Simulation summary

rVV10 predicts that W2TaS4Se2 in Cm, #8 has an atomic volume of 20 Å3/atom.

LDA predicts that the (010) surface of ScBi3O6 in P21/c (12.3 Å film) (remark: doubtful: the cell may not be fully relaxed) has an ionization energy of 5.9 eV.